GGA-PBEsol run on Sr4ZrTi3O12 (Pmmm), +0.5% biaxial strain in the (010) plane finished: E_strain = 0.568 meV per atom, ⟨σ∥⟩ (tension positive) = 1.737 GPa
r²SCAN run on Hf4ZrN5 (I4/mmm, #139), +1% biaxial strain in the (001) plane finished: DOS within ~0.2 eV of EF = 0.307 states/eV per atom, E_strain = 4.357 meV per atom, ⟨σ∥⟩ (tension positive) = 6.078 GPa
LDA (VWN) run on SnZrS2Se2, 2D sheet, on the lattice of SnPtS2Se2 finished: calculated band gap Eg = 0.0 eV
SevenNet-l3i5 (machine-learned potential) run on CdZn3SSe3 (R3m, #160), +2% uniaxial strain along [1-100], other dimensions held finished: E_strain = 2.568 meV per atom, uniaxial stress σ (positive in tension) = 1.690 GPa